First-principles data

| Formula | Space group | System | Functional | Electron affinity [eV] |
|---|---|---|---|---|
| V4Sc2O9(010) surface | P2/c | top layer 3 O, then 4 O, from the bulk band edges | HSE06 | 3.8 |